First-principles data

[DFT-r2SCAN] Mo2Se3Te (space group #8) (remark: doubtful: it includes the strain energy of another functional's geometry): configurational energy (Pm ordering taken as zero) = 25.88 meV/atom
[DFT-r2SCAN] InGaAl8As4P6 (space group Pm), -1.5% biaxial strain in the (001) plane: directional harmonic mean hole mass ⟨1/mh*⟩⁻¹ = 0.341 m0, energy relative to the unstrained structure = 5.939 meV/atom, ⟨σ∥⟩ (tension positive) = -2.930 GPa
[DFT-PBEsol] bismuth oxysulfide (space group #58), +1.5% (100) biaxial strain: directional harmonic mean hole mass ⟨1/mh*⟩⁻¹ = 0.601 m0, energy relative to the unstrained structure = 3.442 meV/atom, ⟨σ∥⟩ (tension positive) = 2.278 GPa
[DFT-PBEsol] Cd2Be2SeTe3 (space group #156) (remark: doubtful): orientationally averaged electronic relative permittivity εr,∞ = 8.242, static refractive index n(0) averaged over directions = 2.871
[DFT-r2SCAN] Pd3In (space group #221): K0 = 162 GPa
[DFT-PBEsol] CoPd5 (space group #189), magnetic configuration: parallel: net magnetic moment μ = 0.66 μ_B/atom
[DFT-r2SCAN] SnGeS3, atomically thin sheet, under an in-plane biaxial strain of +3%: energy relative to the unstrained structure = 6.010 meV/atom, average in-plane stress (tensile positive) = 0.942 N/m
[DFT-PBEsol] Mn5Sn2Si (space group Cmmm): vL (polycrystal) = 5.708 km s⁻¹, speed of sound (shear waves, polycrystal) = 2.846 km s⁻¹, Debye temperature derived from elastic moduli = 404.9 K